Compound & Space group & Method & Average interband dielectric loss factor ε″ over the 800–2500 nm band \\
\hline
tetragonal SrCo2P4 & I4/mmm, tetragonal & DFT-r2SCAN & 14 \\
HfB & Cmcm & DFT-r2SCAN & 8.9 \\